Task: estimate the r2SCAN on r2SCAN+rVV10 geometries result for a surface Pt atom (bonded to 9 Pt, and to O of the adsorbate; 1.1 Å below the adsorbate-free surface's top heavy atom) beside reacted acetic acid (split into C2H3O (on O and Pt) and OH (on Pt)) on Pt(111), with a quarter layer of O in fcc hollows (2×2) (coverage 0.94 per nm²) (remark: other products may be lower).
Answer: atoms-in-molecules (AIM) charge on Pt in the ground state 0.30 e and final-state Bader charge of Pt, including the core-hole charge 0.28 e

Q: What does r2SCAN on r2SCAN+rVV10 geometries give for a Pt atom (bonded to 3 C, and to 2 N of the surface) of adsorbed Pt(MeCp)Me3 (with a ligand detached from its metal) on bare AlN(10-10) (coverage 1.08 per nm²) (remark: partly dissociated, with a bond stretched by over 18%)?
A: The atoms-in-molecules (AIM) charge on Pt in the ground state is 0.54 e, the final-state Bader charge of Pt, including the core-hole charge is 0.51 e and the Bader electrons gained by the adsorbate upon core-hole creation (overestimates the charge transfer) is 0.38.